First-principles data

Mg5Bi, (10-10) film, about 8 Å thick ({11-20} on the underlying hexagonal axes), with Al for the outermost Mg by DFT-PBEsol => mean distance to the nearest neighbour 2.904 Å, height between the outermost atoms 6.732 Å, distance from a replaced site to the nearest atom of the rest of the film 2.814 Å
tetragonal Ru3TaGe2(101) (space group No. 123), film 11.4 angstroms in thickness by DFT (r2SCAN) => mean distance to the nearest neighbour 2.540 Å, distance between the film's outermost nuclei 10.68 Å, shortest distance between two atoms 2.434 Å
In2Al3P2As3 (space group C2), (100) surface, 13.6 Å film by hybrid DFT (HSE06) => mean distance to the nearest neighbour 2.449 Å, distance between the film's outermost nuclei 13.20 Å, shortest distance between two atoms 2.348 Å
tetragonal TiCdNa2O4(100) (space group No. 82), film 7.6 angstroms in thickness by hybrid DFT (HSE06) => mean distance to the nearest neighbour 1.941 Å, distance between the film's outermost nuclei 7.030 Å, shortest distance between two atoms 1.700 Å
monoclinic CaSb2F12 (space group No. 5), free-standing 2D crystal, 1-layer by r2SCAN+D3(BJ) => mean distance to the nearest neighbour 1.920 Å, height between the outermost atoms 7.063 Å, lattice constant a 5.137 Å
monoclinic Ag5Pt7(001) (space group No. 12), film 20.6 angstroms in thickness by DFT (r2SCAN) => mean distance to the nearest neighbour 2.776 Å, distance between the film's outermost nuclei 18.94 Å, shortest distance between two atoms 2.713 Å
Ga3Pt2Mg4, thin (100)-oriented layer, thickness ≈ 14 Å, indices referred to the ordered cell, In substituted for the outermost Mg by DFT-PBEsol => mean distance to the nearest neighbour 2.642 Å, height between the outermost atoms 12.73 Å, distance from a replaced site to the nearest atom of the rest of the film 2.853 Å
tetragonal Nb2TaC3(100) (space group No. 129), film 9.4 angstroms in thickness by DFT (r2SCAN) => mean distance to the nearest neighbour 2.163 Å, distance between the film's outermost nuclei 7.945 Å, shortest distance between two atoms 2.088 Å